First-principles data

| Crystal | Case | Functional | Remark | Result |
|---|---|---|---|---|
| clean Mo(110) surface | reaction SiH3(NiPr2) → C6H16NSi* + H* (by C-H scission; SiH3(NiPr2) = (diisopropylamino)silane), 1.12 nm² surface unit cell | rev-vdW-DF2//r2SCAN+rVV10 | not checked against measurements | ΔE_rxn (separated reactants → adsorbed products) -2.90 eV |
| cyclo[C(C(CH2)(CH3))CHCHC(CH3)CHCH]_ad + O_ad → cyclo[C(C(CH2)2)CHCHC(CH3)CHCH]_ad + OH_ad on the (10-15) surface of Ru | - | r2SCAN+rVV10//rev-vdW-DF2 | not checked against measurements | Δ_rE for separately adsorbed species -0.04 eV |